DFT results

1. β-Si$_{3}$N$_{4}$, O at an interstitial site next to Si-site C, charge -1, spin 1/2, about C1 symmetry, nucleus: N with 3 Si at 1.73 to 1.75 Å, 2.75 Å from the atom with the most spin: hybrid DFT (HSE06) (remark: this charge is never the stable one) ¹⁴N isotropic hyperfine coupling constant 3.53 MHz, ¹⁴N dipolar HFCC A$_{dip}$ (A∥ = A$_{iso}$ + 2A_dip) 1.70 MHz, ¹⁴N nuclear quadrupole coupling constant -2.32 MHz, asymmetry parameter η 0.09, net spin within the atom's Voronoi cell 0.027 electrons, l = 0 projected spin population in the atom's PAW sphere 0.002 electrons
2. wurtzite GaN (space group P6$_{3}$mc, no. 186), Ga vacancy next to Ga-site Ge, charge -1, spin 1/2, about Cs symmetry, nucleus: N with 4 Ga at 1.94 to 1.98 Å, 2.97 Å from the atom with the most spin, mean of 2 alike: PBEsol on HSE06 geometries ¹⁴N isotropic hyperfine coupling constant 3.18 MHz, ¹⁴N dipolar HFCC A$_{dip}$ (A∥ = A$_{iso}$ + 2A_dip) 2.00 MHz, ¹⁴N nuclear quadrupole coupling constant 0.01 MHz, net spin within the atom's Voronoi cell 0.037 electrons
3. wurtzite AlN (space group P63mc), interstitial H next to interstitial H, charge -1, spin 1/2, about C3v symmetry, nucleus: N with 4 Al at 1.84 to 1.92 Å, 2.14 Å from the atom with the most spin, mean of 3 alike: hybrid DFT (HSE06) (remark: this charge is never the stable one) ¹⁴N isotropic hyperfine coupling constant 19.4 MHz, ¹⁴N dipolar HFCC A$_{dip}$ (A∥ = A$_{iso}$ + 2A_dip) 4.67 MHz, ¹⁴N nuclear quadrupole coupling constant -0.53 MHz, asymmetry parameter η 0.74, net spin within the atom's Voronoi cell 0.085 electrons, l = 0 projected spin population in the atom's PAW sphere 0.008 electrons
4. N2 O1 Si2 (space group Cmc2$_{1}$, no. 36), H at an interstitial site next to a N-on-O antisite defect, charge -1, spin 1/2, about Cs symmetry, nucleus: N with 3 Si at 1.71 to 1.76 Å, 1.76 Å from the atom with the most spin, mean of 2 alike: hybrid DFT (HSE06) (remark: this charge is never the stable one) ¹⁴N isotropic hyperfine coupling constant 30.9 MHz, ¹⁴N dipolar HFCC A$_{dip}$ (A∥ = A$_{iso}$ + 2A_dip) 0.89 MHz, ¹⁴N nuclear quadrupole coupling constant -2.19 MHz, asymmetry parameter η 0.16, net spin within the atom's Voronoi cell 0.042 electrons, l = 0 projected spin population in the atom's PAW sphere 0.009 electrons
5. hexagonal BN, N-site O, at the measured lattice, charge 0, spin 1/2, about Cs symmetry, nucleus: N with 3 B at 1.42 to 1.47 Å, 1.47 Å from the atom with the most spin, mean of 2 alike: DD-PBE0 on HSE06 geometries ¹⁴N isotropic hyperfine coupling constant 10.7 MHz, ¹⁴N dipolar HFCC A$_{dip}$ (A∥ = A$_{iso}$ + 2A_dip) 1.06 MHz, ¹⁴N nuclear quadrupole coupling constant -0.63 MHz, net spin within the atom's Voronoi cell 0.026 electrons